Diffusion of the N_P-V_P complex in zinc-blende InP (path: the lowest for long-range travel, charge +1) was studied in r²SCAN, where its barrier height for migration equals 2.53 eV. Within r²SCAN, diffusion of the interstitial H along the Σ3 (112)[1-10] symmetric tilt grain boundary in CsCl-type IrAl (remark: not checked against measurements) is found to have a migration energy along [1-10] of 0.88 eV, a migration energy along [11-1] of 1.09 eV, a lowest-direction migration energy relative to bulk of 0.31 eV and a migration barrier in the easiest direction minus the bulk's, plus the segregation energy of -0.73 eV. Interstitial Al diffusion in titanium nitride (TiN) in Fm-3m, #225 was studied in r²SCAN (remark: not checked against measurements), where its barrier to long-range 3D migration equals 1.89 eV and its highest saddle-point energy along the Al diffusion path relative to bulk Al equals 10.07 eV. Within GGA-PBEsol, Y_Al–V_Al defect complex in Al-Y compound Al3Y in P6_3/mmc, #194 (remark: the same calculation in r2SCAN missed its lab check on diffusion in compounds) is found to have a basal-plane migration energy of 2.33 eV, an Ea for diffusion in the a–b plane, formation energy included, stoichiometric material at 300 °C of 5.46 eV, a migration energy along the c axis of 1.41 eV and a defect formation energy plus migration barrier along the c axis, stoichiometric crystal at 300 °C of 4.54 eV. diffusion of the Si vacancy along the (111) twin boundary in MnP-type NiSi was studied in GGA-PBEsol (remark: not checked against measurements), where its migration energy along [1-10] equals 1.65 eV, its activation energy for in-plane migration normal to [1-10] equals 1.65 eV, its lowest-direction migration energy relative to bulk equals 0.70 eV and its migration barrier in the easiest direction minus the bulk's, plus the segregation energy equals 0.15 eV. diffusion of the interstitial O in bulk CsCl-type RhAl was studied in RPBE (remark: not checked against measurements), where its migration energy (Em) equals 0.38 eV. Vacancy-assisted Mo migration in niobium nitride (Nb2N) in P-31m, #162 (on Nb's site, paired with a vacancy of Nb) was studied in PBEsol on r²SCAN geometries (remark: not checked against measurements; a lower path may be missing; activation energies built on it missed their lab check), where its Em in the (001) plane equals 3.37 eV and its highest transition-state energy among the impurity hops, referenced to the ground-state impurity–vacancy complex equals 3.37 eV. Cu migration by the interstitial mechanism in TiC in Fm-3m was studied in RPBE on r²SCAN geometries (remark: not checked against measurements), where its barrier to long-range 3D migration equals 2.08 eV, its highest saddle-point energy along the Cu diffusion path relative to bulk Cu equals 7.37 eV, its energy of the true interstitial relative to the lowest-energy configuration, in which it occupies a host site equals 0.53 eV and its activation energy for migration as a true interstitial, with no stop on a host atom's site equals 1.55 eV. Within GGA-PBEsol, the Ni adatom on Si-terminated fluorite NiSi2(111) (ideal cut, lowest-energy termination) (remark: the same calculation in r2SCAN missed its lab check on pure metals' adatoms; a lower path may exist; this ideal face wouldn't be stable in equilibrium) is found to have a barrier height for migration of 1.61 eV. Within r²SCAN, the Ir adatom on fcc Ir(100) (in a larger cell of 175 sites, ideal cut) (remark: this method missed its lab check; uses lower magnetic states in which it wasn't relaxed) is found to have a barrier height for migration of 0.45 eV. Within RPBE on r²SCAN geometries, vacancy-assisted Al migration in Ru-Ti compound RuTi in Pm-3m, #221 (on Ti's site, paired with a vacancy of Ti) (remark: not checked against measurements; an upper bound; activation energies built on it missed their lab check) is found to have a barrier to long-range 3D migration of 2.50 eV and a highest transition-state energy among the impurity hops, referenced to the ground-state impurity–vacancy complex of 2.13 eV. Within r²SCAN, interstitial Cl diffusion in anatase TiO2 (path: the lowest for long-range travel within one plane, charge -1) (remark: not checked against measurements) is found to have a barrier height for migration of 0.59 eV. Interstitial As diffusion in HfSiO4 in I4_1/amd, #141 (path: the lowest for long-range travel along one line, charge -1) was studied in r²SCAN (remark: not checked against measurements), where its barrier height for migration equals 0.75 eV. Within r²SCAN, the Mo vacancy on Mo/Si-terminated A15 Mo3Si(211) (ideal cut, lowest-energy termination) (remark: this method missed its lab check on pure metals' adatoms; this ideal face wouldn't be stable in equilibrium) is found to have a migration barrier across [01-1] of 1.96 eV and an E_f + Em, diffusion ⊥ [01-1], stoichiometric, 300 °C of 2.52 eV. diffusion of the interstitial H along the Σ9 (221)[1-10] symmetric tilt grain boundary in CsCl-type NiAl was studied in RPBE (remark: not checked against measurements), where its migration energy along [1-10] equals 0.38 eV, its migration energy along [11-4] equals 0.63 eV, its lowest-direction migration energy relative to bulk equals -0.12 eV and its migration barrier in the easiest direction minus the bulk's, plus the segregation energy equals -0.64 eV. Interstitial Be diffusion in beta-Ga2O3 (path: the lowest for long-range travel along one line, charge +2) was studied in HSE (remark: not checked against measurements), where its barrier height for migration equals 0.86 eV, its pressure derivative of the migration barrier, dE_m/dP equals 1.8 Å^3, its biaxial strain sensitivity of the activation energy for migration, (001) plane, tension positive equals -66 meV/% and its change in migration barrier per unit tensile strain, uniaxial stress along [100] equals 1 meV/%. Ti migration by the vacancy mechanism in Ta2N in P-31m (on Ta's site, paired with a vacancy of Ta) was studied in r²SCAN (remark: not checked against measurements; activation energies built on it missed their lab check), where its Em in the (001) plane equals 3.57 eV, its upper bound on the migration barrier for three-dimensional diffusion equals 4.17 eV and its highest transition-state energy among the impurity hops, referenced to the ground-state impurity–vacancy complex equals 3.57 eV. Within RPBE on r²SCAN geometries, vacancy-assisted Si migration in Zr in P6_3/mmc, #194 (on Zr's site, paired with a vacancy of Zr) (remark: not checked against measurements) is found to have an Em in the (001) plane of 1.15 eV, an upper bound on the migration barrier for three-dimensional diffusion of 1.21 eV, a highest transition-state energy among the impurity hops, referenced to the ground-state impurity–vacancy complex of 1.15 eV and a binding energy of the solute–vacancy pair (positive values mean binding) of 0.14 eV. V_Al–V_Hf complex in Al-Hf compound Al3Hf in I4/mmm, #139 (D022 structure) was studied in GGA-PBEsol (remark: the same calculation in r2SCAN missed its lab check on diffusion in compounds; a lower path may exist), where its migration energy along the c axis equals 2.18 eV and its defect formation energy plus migration barrier along the c axis, stoichiometric crystal at 300 °C equals 6.04 eV. Within RPBE, diffusion of the Zr_Rh-V_Rh complex in face-centered cubic Rh (path: the lowest for long-range travel) is found to have a barrier height for migration of 1.76 eV. Pd-Si divacancy in Pd2Si in P-62m was studied in GGA-PBEsol (remark: the same calculation in r2SCAN missed its lab check on diffusion in compounds; a lower path may exist; may depend on the cell's size; the crystal distorts easily, so it may depend on the cell), where its basal-plane migration energy equals 0.84 eV, its Ea for diffusion in the a–b plane, formation energy included, stoichiometric material at 300 °C equals 3.54 eV, its in-plane (basal) migration barrier Em (reference: lowest metastable intermediate on the path) equals 0.84 eV, its migration energy along the c axis equals 0.58 eV, its defect formation energy plus migration barrier along the c axis, stoichiometric crystal at 300 °C equals 3.28 eV and its migration energy along c, referenced to the lowest-energy metastable state on the migration path equals 0.58 eV. He migration by the interstitial mechanism in wurtzite AlN in P63mc (path: the lowest for long-range travel along one line, charge 0) was studied in HSE (remark: not checked against measurements), where its barrier height for migration equals 1.73 eV, its pressure derivative of the migration barrier, dE_m/dP equals 1.9 Å^3, its biaxial strain sensitivity of the activation energy for migration, (001) plane, tension positive equals -131 meV/% and its change in migration barrier per unit tensile strain, uniaxial stress along [100] equals -46 meV/%. Interstitial Ga diffusion in cubic diamond (C) (path: the lowest for long-range travel along one line, charge +1) was studied in HSE, where its barrier height for migration equals 3.37 eV. the Si atom adsorbed on the mixed Si–Ti termination of Mn5Si3-type Ti5Si3(10-11) (ideal cut, lowest-energy termination) was studied in GGA-PBEsol (remark: the same calculation in r2SCAN missed its lab check on pure metals' adatoms; a lower path may exist; uses lower magnetic states in which it wasn't relaxed), where its migration energy along [010] equals 1.28 eV, its activation energy for diffusion along [010] (formation + migration), stoichiometric crystal at 300 °C equals 2.04 eV, its transition-state energy above the lowest-lying metastable state on the migration path along [010] equals 1.01 eV, its migration barrier across [010] equals 1.32 eV and its E_f + Em, diffusion ⊥ [010], stoichiometric, 300 °C equals 2.08 eV. Within GGA-PBEsol, Zr_ad on Al/Zr-terminated L1_2-Al3Zr(111) (ideal cut) (remark: the same calculation in r2SCAN missed its lab check on pure metals' adatoms; its lowest form is Zr on Al's site plus Al adatom; uses lower magnetic states in which it wasn't relaxed) is found to have a barrier height for migration of 0.74 eV, a Q (E_f + Em) for the stoichiometric crystal at 300 °C of 3.29 eV, a migration barrier counted from the lowest metastable state on its path of 0.16 eV and a saddle-point energy relative to the unreconstructed defect of 0.39 eV. Within HSE, Cu migration by the interstitial mechanism in alpha-quartz SiO2 in P3221 (path: the lowest for long-range travel along one line, charge +1) (remark: not a true saddle in this method; not checked against measurements) is found to have a barrier height for migration of 0.00 eV, a pressure derivative of the migration barrier, dE_m/dP of 0.6 Å^3, a biaxial strain sensitivity of the activation energy for migration, (001) plane, tension positive of -3 meV/%, a (∂Em/∂ε)_min over orientations, uniaxial stress along [100], tension positive of -18 meV/% and a highest change in migration barrier per unit tensile strain over all orientations, uniaxial stress along [100] of 7 meV/%. Interstitial Sn diffusion in cuprite (Cu2O) (path: the lowest for long-range travel, charge +2) was studied in HSE (remark: not checked against measurements), where its barrier height for migration equals 0.59 eV. Within optB86b-vdW on r²SCAN geometries, vacancy-assisted Cu migration in Mo in Im-3m, #229 (on Mo's site, paired with a vacancy of Mo) (remark: not checked against measurements) is found to have a barrier to long-range 3D migration of 1.17 eV, a highest transition-state energy among the impurity hops, referenced to the ground-state impurity–vacancy complex of 0.45 eV and a binding energy of the solute–vacancy pair (positive values mean binding) of 0.18 eV. V_Zr–V_Al complex in Zr-Al compound Zr4Al3 in P6/mmm, #191 was studied in RPBE (remark: the same calculation in r2SCAN missed its lab check on diffusion in compounds), where its basal-plane migration energy equals 1.47 eV, its Ea for diffusion in the a–b plane, formation energy included, stoichiometric material at 300 °C equals 5.27 eV and its in-plane (basal) migration barrier Em (reference: lowest metastable intermediate on the path) equals 1.35 eV. Interstitial Ga diffusion in hafnium zirconium oxide (HfZrO4) in Pc, #7 (an ordered alloy, path: the lowest for long-range travel along one line, charge +1) was studied in GGA-PBEsol (remark: not checked against measurements), where its barrier height for migration equals 1.67 eV. Vacancy-assisted Cu migration in cobalt silicide (CoSi2) in Fm-3m, #225 (on Si's site, paired with a vacancy of Si) was studied in PBEsol on r²SCAN geometries (remark: not checked against measurements; a structure wasn't relaxed in its final electronic state; activation energies built on it missed their lab check), where its barrier to long-range 3D migration equals 1.37 eV and its highest transition-state energy among the impurity hops, referenced to the ground-state impurity–vacancy complex equals 1.37 eV. Within RPBE, a surface Ca vacancy on Ca/Si-terminated CaSi(001) (CrB structure) (ideal cut) (remark: the same calculation in r2SCAN missed its lab check on pure metals' adatoms; its lowest form is Si vacancy plus Si on Ca's site; a lower path may exist; this ideal face wouldn't be stable in equilibrium) is found to have a migration barrier across [100] of 2.04 eV and an ETS − E(lowest metastable state) on the migration path across [100] of 1.51 eV.